Calculated properties

PBEsol gives the HfZr$_3$NbN$_5$ (110) surface (space group I4mm, tetragonal) (6.8 Å slab) a workfunction of 2.44 eV.
optPBE-vdW predicts that the ScAgZnAl (110) surface (space group F$\bar{4}$3m, cubic) (9.1 Å slab) has a near-Fermi-level density of states (DOS, window half-width ≈ 0.2 eV) of 0.504 states/eV per atom.
r2SCAN predicts that Sn substituting for In (site 2 of 3) in LaCu6In6 (space group C2/m) (1 in 12) has a unit-cell edge length a of 10.71 Å, a lattice constant b of 9.290 Å, a c-axis lattice parameter of 5.480 Å, an avg. dopant–NN distance (14 neighbors) of 3.077 Å and a per-atom volume change ΔV/V$_0$ of 0.319 %.
r2SCAN+D3(BJ) predicts that a Ti-for-Nb substitution (Ti$_\text{Nb}$) in K$_2$TaNbO$_6$ (space group Cm, monoclinic) (1/4 substitution) (remark: doubtful: it includes the strain energy of another functional's geometry) has a substitutional energy of 1.59 eV.